DFT results

B2GP-PLYP-D3(BJ)//ωB97X-D3(BJ) predicts that dissociative electron ionisation of an isolated ZrCl(NH₂) molecule giving neutral Zr(NH₂), Cl⁺ and 2 outgoing electrons (remark: not checked against measurements; a ground state's spin is unsure; spin-contaminated) has a thermodynamic threshold energy at 0 K of 18.12 eV.
RPBE ΔSCF on r2SCAN+rVV10 geometries gives a C atom (bonded to O and 2 C, and to 2 W of the surface) of intact adsorbed acetylacetone (enol) on bare W(110) slab (adsorbate coverage of 0.88 per nm²) (remark: not checked against measurements) a core-level C 1s binding-energy shift (relative to C bonded to O and 2 C in gaseous Hacac, 1.31, 1.38 and 1.49 Å from its heavy neighbours, after adding the adsorbate-free surface's work function) of -1.71 eV.
PBEsol on HSE06 geometries predicts that an arsenic-for-oxygen substitution (AsO) in monoclinic Ga₂O₃ (charge 0, spin 1/2, on the O site with 3 Ga at a mean 1.91 Å, about Cs symmetry, nucleus: O with 3 Ga at 1.86 to 1.95 Å, 2.81 Å from the atom with the most spin, mean of 2 alike) (remark: this charge is never the stable one) has a Fermi contact hyperfine coupling a_iso of ¹⁷O of -38.8 MHz, an electron–nuclear dipolar coupling constant T for ¹⁷O (A∥ = A_iso + 2T) of -10.6 MHz, an electric quadrupole interaction constant eQV_zz/h of O-17 of 5.11 MHz and a spin-up minus spin-down electron count in the atom's Voronoi cell of 0.073 electrons.
r2SCAN meta-GGA gives Zn-doped tetragonal (P42/nmc) Hf₀.₅Zr₀.₅O₂ with Zn on 3.12% of cation sites and compensating vacancies on 1.56% of O sites (film constrained in plane to the (111) net of the polar phase, biaxially strained by -2%, own lowest-energy orientation, alloy modeled by one Zr₁₆Hf₁₅ZnO₆₃ SQS) (remark: not checked against measurements; the tetragonal cell is distorted, and is tetragonal only on average) a minimum pseudocubic lattice parameter of 5.088 Å, an intermediate pseudo-cubic cell parameter of 5.105 Å and a max(a_pc, b_pc, c_pc) of 5.263 Å.
r2SCAN+rVV10//rev-vdW-DF2 predicts that MoO₂Cl₂ (space group Cc) (remark: not checked against measurements; has imaginary modes) has a harmonic free energy of formation at 200 °C from solid Mo and O₂ gas at 1 bar and Cl₂ gas at 1 bar of -1.329 eV per atom, a harmonic free energy of formation at 300 °C from solid Mo and O₂ gas at 1 bar and Cl₂ gas at 1 bar of -1.265 eV per atom and a harmonic free energy of formation at 400 °C from solid Mo and O₂ gas at 1 bar and Cl₂ gas at 1 bar of -1.202 eV per atom.
RPBE//rev-vdW-DF2 gives the reaction Al(Me-amd)(CH3)* → Al(CH3)* + Me-amd* on Al-terminated RuAl(100) (Me-amd: N,N'-dimethylacetamidinate) (remark: this method puts whole depositions too far uphill) a reaction energy relative to isolated adsorbed species, without coadsorbate interactions of 0.09 eV.
RPBE//r2SCAN+rVV10 gives the reaction O-Mg(C5H5)* + H2O → O-Mg(OH)* + CpH (co-reactant's ligand exchange; following O-H* + MgCp2 → O-Mg(C5H5)* + CpH; the grafted Mg is bonded to one O and one OH of the surface) on SiO₂(101) surface (α-cristobalite) bearing 4.9 OH/nm² as single silanols (1.63 nm² supercell) (remark: not checked against measurements) a precursor-state adsorption energy before reaction (negative = bound) of -0.48 eV, an energy change on going from the separated reactants to the separated products of -0.24 eV, an E(adsorbed products) − E(separated reactants), before desorption of -0.47 eV and a desorption energy of the gaseous product of 0.22 eV.
r2SCAN+rVV10 gives a polar Pca2_1 ZrO₂(001) slab between the (110) faces of two tantalum electrodes shorted together (8-cation-layer film, bcc-Ta strained to the film lattice, abrupt monodomain model, polarization referenced to the cubic fluorite phase) (remark: not checked against measurements) a minor principal strain imposed on the electrode to fit the film (positive in tension) of -3.6 % and a max. principal electrode strain for lattice matching to the film (tensile > 0) of -1.8 %.
r2SCAN-D4//ωB97X-D3(BJ) gives gaseous Mo(PF3)⁻ (quartet, anion of: (trifluorophosphine)molybdenum) (remark: a ground state's spin is unsure) an E(sextet) − E(quartet) of -0.21 eV.
optB88-vdW//rev-vdW-DF2 predicts that the reaction Ru(acac)3* → Ru(CH3C(O)CHC(CH2)O)(acac)2* + H* on Ru(0001) precovered with 1.3 acac per nm² (1.59 nm² cell, acac: acetylacetonate) (remark: the same calculation in rev-vdW-DF2 missed its lab check on clean surfaces' barriers; any barrier to entering the layer is left out) has an E_TS − E(gas-phase reactant) of -2.30 eV.
LC-ωPBE-D3(BJ)/SMD//B3LYP-D4 predicts that the cleavage of the Si–N bond of the silicon nitride cluster model Si(NH₂)₂F-NHSiH₃ by H₂SO₄ in aqueous solution (1 M pre-complexed etchant, +3 explicit H2O, associative route) (remark: this method missed its lab check; in ωB97M-V/SMD it lies below a neighboring minimum, so is no barrier from that side) has a ΔG(separated reactants → TS2) at 25 °C (H transfer) of -36.9 kJ/mol, a free energy of the H-transfer transition state TS3 relative to the isolated reactants at 25 °C of -56.4 kJ/mol and a Gibbs free energy of TS5 (H transfer) relative to the separated reactants at 25 °C of -81.0 kJ/mol.
HSE06 on r2SCAN+rVV10 geometries gives tetragonal (P42/nmc) HfO2 with La on 6.25% of the cation sites and compensating vacancies on 1.56% of the O sites (clamped to the polar phase's (001) plane at -2% biaxial strain, in its own lowest orientation, one quasi-random Hf30La2O63 cell) (remark: not checked against measurements; the tetragonal cell is distorted, and is tetragonal only on average) a calculated band gap E_g (counting any defect levels) of 5.89 eV.
B2GP-PLYP-D3(BJ)//ωB97X-D3(BJ) predicts that the splitting of XeF(g) into atomic xenon and atomic fluorine (remark: not checked against measurements) has a bond dissociation energy (BDE) at 0 K of 0.12 eV.
ωB97M-V//PBE0-D3(BJ) gives the gas-phase reaction ZrCl3(NEt2) → ZrCl3(NHEt) + C2H4 (remark: not checked against measurements) a single-step enthalpy barrier at 298 K of 308.5 kJ/mol, a one-step activation free energy at 298 K and 1 bar of 307 kJ/mol, a one-step activation free energy at 500 K and 1 bar of 305 kJ/mol and a one-step activation free energy at 700 K and 1 bar of 303 kJ/mol.
optB88-vdW//rev-vdW-DF2 gives SiH₃OC(CH₃)(CHC(CH₃)(O))(ads) → SiH₂OC(CH₃)(CHC(CH₃)(O))(ads) + H(ads) on CoSi(100) (Co/Si-terminated) (remark: the same calculation in rev-vdW-DF2 missed its lab check; it probably has a faster way to split) an E_TS − E(gas-phase reactant) of -2.62 eV.
r2SCAN meta-GGA gives a missing silicon atom (VSi) in Ti₅Si₃ (space group P6₃/mcm) (remark: not checked against measurements; a lower path may exist; uses lower magnetic states in which it wasn't relaxed) a pressure derivative of the migration enthalpy, ∂H_m/∂p, for jumps within the basal plane of 9.6 Å³, an effective attempt frequency from the Vineyard formula, within the basal plane of 46 THz and an absolute value of the imaginary vibrational frequency at the transition state for diffusion within the basal plane of 2.3 THz.
RPBE on r2SCAN geometries gives Te replacing Hf at the I_2 fault, (0001) plane, in Hf (space group P6₃/mmc) (remark: not checked against measurements) an E_seg at the site nearest the fault plane, negative for binding of -0.555 eV.
HSE06 hybrid DFT predicts that a chlorine-for-carbon substitution (ClC) in 3C-SiC (space group F4̄3m) (3C polytype, charge +2, spin 1/2, about Td symmetry, nucleus: C with 4 Si at 1.82 to 1.92 Å, 1.82 Å from the atom with the most spin, mean of 12 alike) (remark: the cell is far too small for this state) has a smallest-magnitude principal value of the ¹³C hyperfine tensor of 2.97 MHz, a ¹³C hyperfine principal value A_2 (intermediate in magnitude) of 3.67 MHz, a largest-magnitude principal value of the ¹³C hyperfine tensor of 3.82 MHz and a core-polarization contribution to the ¹³C isotropic hyperfine coupling constant of 0.78 MHz.
PBEsol (partly with r2SCAN force constants) + T-matrix and Boltzmann transport gives Li on Hf's site in monoclinic HfO2 (space group P21/c) (charge -3, no free-carrier scattering, 1e20 defects/cm³) (remark: the same calculation in r2SCAN missed its lab check on dopants that give free carriers; the host's anharmonic force constants fit less well than usual; rough, as an atom is too loosely held to be harmonic) an average phonon-defect scattering rate at 1.5 THz due to the mass difference only of 0.94 ns⁻¹, an average phonon-defect scattering rate at 2 THz due to the mass difference only of 2.8 ns⁻¹, an average phonon-defect scattering rate at 3 THz due to the mass difference only of 14 ns⁻¹, an average phonon-defect scattering rate at 4 THz due to the mass difference only of 39 ns⁻¹, an average phonon-defect scattering rate at 6 THz due to the mass difference only of 52 ns⁻¹ and an average phonon-defect scattering rate at 8 THz due to the mass difference only of 15 ns⁻¹.
HSE06 ΔSCF on r2SCAN+rVV10 geometries gives a C atom (in C11H21O2; bonded to H and 2 C) of reacted 2,2,6,6-tetramethyl-3,5-heptanedione (enol) (turned into C11H21O2 (with H from the slab, on Si)) on H-covered Si(100)-p(2×1) with all dimers doubly occupied (one H per dimer Si) (adsorbate coverage of 0.42 per nm²) (remark: its lab check passed, but had no case like this; other products may be lower) a C 1s core-electron binding energy (CEBE) from the adsorbate-free substrate's vacuum level on a scale anchored to one measured line of 288.42 eV.
RPBE on r2SCAN geometries predicts that tungsten diffusion by exchange with a vacancy in Nb₄N₃ (space group I4/mmm) (Nb sublattice, paired with V_Nb, rich limits at the elemental references or the onset of spontaneous vacancy formation, other compounds not considered) (remark: the same calculation in r2SCAN missed its lab check; diffusion in real samples may be far faster) has an activation energy for diffusion including vacancy formation in the niobium-rich limit of 4.82 eV and an activation energy for diffusion including vacancy formation in the nitrogen-rich limit of 3.45 eV.
r2SCAN meta-GGA predicts that polar orthorhombic (Pca21) ZrO₂ with Al on 12.5% of the cation sites and Nb on 12.5% of the cation sites (mechanically free, single Zr₂₄Al₄Nb₄O₆₄ SQS, monodomain, long axis as 1, polarization as 3, sign of P taken from the fluorite reference) (remark: not checked against measurements) has a piezoelectric strain coefficient d33,f of a laterally clamped film, along c of -6.18 pm/V.
LAK on r2SCAN geometries predicts that an O atom (bonded to 2 In and 1 Zn at 1.92 to 2.06 Å) in In-Ga-Zn oxide (amorphous, 2:1:3 metal atomic ratio) (no defects, quench #1) (remark: such values missed their lab check; a learned potential made the glass) has a ¹⁷O quadrupolar coupling constant C_Q of 4.73 MHz.
ωB97M-V//PBE0-D3(BJ) gives the gas-phase reaction BeF2 → BeF + F (remark: not checked against measurements) a bond dissociation enthalpy at 298 K of 697.1 kJ/mol, a free energy change ΔG for the reaction at 298 K, 1 bar of 656 kJ/mol, a free energy change ΔG for the reaction at 500 K, 1 bar of 628 kJ/mol and a free energy change ΔG for the reaction at 700 K, 1 bar of 601 kJ/mol.